Calculated properties

| crystal | symmetry | functional | result |
|---|---|---|---|
| hexagonal trimanganese carbide | P6_322 | r2SCAN | bulk resistivity times mean free path along the axis where the product is largest 24.9 ×10⁻¹⁶ Ω m² |
| tetragonal Rh2YB2C | I4/mmm | r2SCAN | bulk resistivity times mean free path along the axis where the product is largest 15.1 ×10⁻¹⁶ Ω m² |
| orthorhombic LaMgPt intermetallic | Pnma | r2SCAN | bulk resistivity times mean free path along the axis where the product is largest 30.7 ×10⁻¹⁶ Ω m² |
| Li3Pd2Ga3 | R3m | r2SCAN | bulk resistivity times mean free path along the axis where the product is largest 12.6 ×10⁻¹⁶ Ω m² |
| orthorhombic V6Mo5Co intermetallic | Immm | r2SCAN | bulk resistivity times mean free path along the axis where the product is largest 10.6 ×10⁻¹⁶ Ω m²; spin polarization of the current -22 % |
| orthorhombic Y2Zn3In intermetallic | Fmmm | r2SCAN | bulk resistivity times mean free path along the axis where the product is largest 19.6 ×10⁻¹⁶ Ω m² |
| tetragonal BaMg4Sn3 intermetallic | P4/mmm | r2SCAN | bulk resistivity times mean free path along the axis where the product is largest 167 ×10⁻¹⁶ Ω m² |
| hexagonal barium rhodate | P6_3/mmc | r2SCAN | bulk resistivity times mean free path along the axis where the product is largest 114 ×10⁻¹⁶ Ω m²; spin polarization of the current -24 % |
| orthorhombic YPt intermetallic | Cmcm | r2SCAN | bulk resistivity times mean free path along the axis where the product is largest 20.5 ×10⁻¹⁶ Ω m² |
| orthorhombic Y3BS2 | Fddd | r2SCAN | bulk resistivity times mean free path along the axis where the product is largest 151 ×10⁻¹⁶ Ω m² |
| Sc2HfAuN | P4/mmm | r2SCAN | bulk resistivity times mean free path along the axis where the product is largest 31.1 ×10⁻¹⁶ Ω m² |
| Pd2AuAl3 | P4/mmm | r2SCAN | bulk resistivity times mean free path along the axis where the product is largest 11.2 ×10⁻¹⁶ Ω m² |
| Cr2Fe5 | I4/mmm | r2SCAN | bulk resistivity times mean free path along the axis where the product is largest 203 ×10⁻¹⁶ Ω m² |
| tetragonal Ca2GaBi4 intermetallic | I4/mmm | r²SCAN+rVV10 | bulk resistivity times mean free path along the axis where the product is largest 49.1 ×10⁻¹⁶ Ω m² |
| triclinic ytterbium vanadium oxide (YbVO3) | P-1 | r²SCAN+U | bulk resistivity times mean free path along the axis where the product is largest 190 ×10⁻¹⁶ Ω m²; spin polarization of the current 100 % |
| Ni2Zn3 | P4/mmm | r2SCAN | bulk resistivity times mean free path along the axis where the product is largest 15.7 ×10⁻¹⁶ Ω m² |